Computed values

Compound & Symmetry & System & Theory & Remark & E$_f$ [eV] \\
\hline
Ba$_2$ZrFeO$_6$ (barium zirconium iron oxide) & I4/mmm & N$_{i}$[0], 30-atom supercell, elemental reference states & GAM & doubtful: it includes the strain energy of another functional's geometry & 3.64 \\